Calculated properties

compound; symmetry; theory; shear modulus of elasticity [GPa]; Young's modulus [GPa]; measured
Pr3Ni4Ge4; #71; DFT (r2SCAN); 44; 116; -
HfZr4C5; #166; DFT (r2SCAN); 176; 422; -
Fe13Ge3; Pm-3m; DFT (r2SCAN); 33; 91; -
CsPd2Sb; #59; r2SCAN+rVV10; 15; 39; -
Bi24Nb2O41; P222; DFT (r2SCAN); 28; 73; -
Hf2Mn3Ir; #194; DFT (r2SCAN); 86; 212; -
Sr7W4O19; #12; r2SCAN+rVV10; 60; 153; -
Ca3AlN3; #14; DFT (r2SCAN); 53; 136; -
SrSn3Te4; #6; r2SCAN+rVV10; 15; 37; -
Bi2Ge3O9; #176; DFT (r2SCAN); 35; 85; -
Bi2In2S5; #164; r2SCAN+rVV10; 21; 54; -
Y5HfN4; #12; DFT (r2SCAN); 77; 189; -
Ta4Mo; I4/mmm; DFT (r2SCAN); 58; 159; -
yttrium hexaboride (YB6); #221; DFT (PBEsol); 80; 208; Young's modulus = 383 GPa
BeAl2SiN4; #7; DFT (r2SCAN); 152; 370; -
MgCdZn2Se4; I-42m; DFT (r2SCAN); 22; 58; -
Ag5Cl7; #2; r2SCAN+rVV10; 11; 29; -
RbEr2CuS4; #63; DFT (r2SCAN); 36; 91; -
Dy3Pt5Ga6; #71; DFT (r2SCAN); 46; 124; -
AuSb; #225; r2SCAN+rVV10; 25; 68; -
Ba2Fe3F10; #14; r2SCAN+U; 24; 63; -
anti-bixbyite magnesium phosphide; -; r2SCAN+rVV10; 35; 89; -
Nb4MoSe2S2; #12; DFT (r2SCAN); 57; 150; -
V4Pd5; #139; DFT (r2SCAN); 68; 179; -
CaLa2CoO6; #14; r2SCAN+U; 61; 160; -
Co9Ge4H2; Fmm2; DFT (r2SCAN); 59; 156; -
lithium trisilicate (Li2Si3O7); #57; DFT (r2SCAN); 46; 115; -
TiNb2C2; C2/c; DFT (r2SCAN); 100; 258; -
Cu2Cd3(AsO4)4; #1; r2SCAN+U; 20; 51; -
Y3Au4Ga7; C2/m; DFT (r2SCAN); 47; 122; -
YMn2Pd9; #123; DFT (r2SCAN); 54; 144; -
LT-TiPtGe; -; DFT (r2SCAN); 67; 178; -